First-principles data

Compound & Symmetry & System & Method & Remark & Result \\
\hline
VNb$_{3}$Sr$_{5}$O$_{15}$ & P3m1 & - & HSE & - & formation energy per atom -3.02 eV atom⁻¹ \\
Zn$_{2}$HgCd$_{2}$S$_{5}$ & Cm & (010) surface, 6.0 Å film & r²SCAN & - & IP 6.06 eV \\
ScMnGe & I4/mmm & (001) surface, 20.1 Å film & HSE & doubtful: the cells may be in different spin or electronic states, so their differences needn't come from the stated change & workfunction 2.83 eV \\
Al$_{2}$NiIr$_{2}$MnZr$_{2}$ & P-4m2 & neutral Ir vacancy (site 2 of 2), 32-atom cell & r²SCAN & - & spin polarization near the Fermi level 1.09 %; maximum local spin moment 3.878 μ_B \\
PbTe$_{2}$ & Pa-3 & (001) surface, 3.8 Å film & HSE & doubtful: it includes the strain energy of another functional's geometry & surface energy σ 0.28 J/m^2 \\
Ba3AgSb2O9 & P-3m1 & - & r²SCAN & - & a-axis lattice constant 5.859 Å; lattice constant c 7.269 Å \\
Y$_{2}$H$_{2}$ClI$_{3}$ & P3m1 & Br on the Cl site, 1 in 4 & r²SCAN+D3(BJ) & - & a-axis lattice constant 3.933 Å; lattice constant c 14.96 Å; mean distance between the dopant and its 6 nearest neighbours 2.945 Å; relative change in volume per atom 0.880 % \\
Pb$_{3}$Ti$_{8}$SiN$_{4}$ & R-3m & - & HISS & - & theoretical VBM–CBM gap 0.00 eV \\
BiSrK & P4/nmm & - & LDA & - & bulk modulus 18 GPa \\
Ni2Si & P-62m & (10-10) surface, 5.5 Å film & GGA-PBEsol & - & surface energy σ 2.38 J/m^2 \\
Sb$_{6}$Se$_{4}$Te$_{5}$ & C2/m & nanosheet, 1 layer & PBEsol+D3(BJ) & - & IP 4.98 eV \\
SrAg2Al2 & P4/nmm & - & r²SCAN & - & formation energy per atom -0.26 eV atom⁻¹ \\
CuCo$_{7}$ & Imm2 & - & GGA-PBEsol & without LO-TO splitting & highest optical phonon frequency at Γ 304 cm⁻¹ \\
MgKSbCl$_{6}$ & P312 & (11-20) surface, 6.7 Å film & GGA-PBEsol & - & surface energy σ 0.15 J/m^2 \\
Al$_{2}$IrCr & Fm-3m & (110) surface, 6.4 Å film & HSE & doubtful & spin polarization near the Fermi level -13.05 % \\
Hf3RuCu2 & P4/mmm & (101) surface, 9.1 Å film & r²SCAN & - & workfunction 3.98 eV \\
Pd$_{3}$Sr$_{3}$Si & P-1 & neutral Sr vacancy (next to 6 Pd and 2 Si), 28-atom cell, from the pure elements & AM05 & doubtful: it includes the strain energy of another functional's geometry & defect formation enthalpy ΔH$_{f}$ 2.68 eV \\
CuLaMg & P-62m & - & r²SCAN & - & electronic density of states near the Fermi level (within about 0.4 eV) 0.821 states/eV per atom \\
La2ScFeO6 & P-1 & - & PBEsol+DMFT & not the ground state & maximum long-time d-shell magnetic moment in the paramagnetic phase 4.681 μ_B; maximum instantaneous local moment of a d shell 4.711 μ_B \\
BiNiTe & P3m1 & In on the Bi site, 1 in 9 & BLYP & doubtful: it includes the strain energy of another functional's geometry & ΔE$_{sub}$ -0.09 eV \\
YInO3 & P63cm & Cd substituting for Y (site 2 of 2), 1 in 6 & r²SCAN & - & cell spin magnetic moment 1.001 μ_B; maximum local spin moment 0.122 μ_B \\
Al$_{2}$Cu$_{2}$Se$_{2}$TeS & P1 & - & PBEsol+D3(BJ) & - & hole effective mass (harmonic mean over directions) 0.375 m_e \\
Ru$_{2}$V$_{5}$ & C2/m & - & GGA-PBEsol & - & bulk modulus 249 GPa \\
AgPtO$_{2}$ & P2/m & Hg on the Ag site (site 2 of 2), 1 in 6 & HSE & - & ΔE$_{sub}$ 1.02 eV \\
Sc$_{3}$YC$_{2}$S$_{2}$ & P3m1 & neutral S vacancy (next to 6 Sc), 32-atom cell & r²SCAN & - & mean radial displacement of the defect's first coordination shell (positive outward) 0.050 Å; maximum host-atom displacement Δr$_{max}$ 0.050 Å \\
VNbCSn & P-3m1 & neutral C vacancy (next to 6 Nb), 32-atom cell & PBEsol+DMFT & - & maximum long-time d-shell magnetic moment in the paramagnetic phase 0.185 μ_B; maximum instantaneous local moment of a d shell 1.817 μ_B \\
InNi$_{6}$V & P4/mmm & neutral In vacancy, 32-atom cell, from the pure elements & GGA-PBEsol & - & defect formation enthalpy ΔH$_{f}$ 2.53 eV \\
AlIrCeH$_{2}$ & P6$_{3}$/mmc & N on the H site, 1 in 12 & GGA-PBEsol & - & a-axis lattice constant 4.335 Å; lattice constant c 8.132 Å; mean dopant–nearest-neighbour distance 1.938 Å; relative change in volume per atom 1.144 % \\
MoHf$_{2}$O$_{6}$ & C2/m & vanadium on the Hf site, 12.5% V & r²SCAN & - & a-axis lattice constant 15.35 Å; unit-cell parameter b 3.276 Å; lattice constant c 4.060 Å; mean distance between the dopant and its 7 nearest neighbours 2.119 Å; relative change in volume per atom -1.519 % \\
NiIn6Bi2 & P31m & neutral Bi interstitial, 27-atom cell & BEEF-vdW & doubtful: the cell, or its vacuum, may be too small for this result & electronic density of states near the Fermi level (within about 0.4 eV) 0.451 states/eV per atom \\
HfCr$_{2}$CaO$_{6}$ & R3 & Mn on the Cr site (site 1 of 2), 1 in 8 & r²SCAN & - & ΔE$_{sub}$ 1.13 eV \\
ZnLiNaO$_{2}$ & C2/m & - & GGA-PBEsol & - & theoretical VBM–CBM gap 1.75 eV \\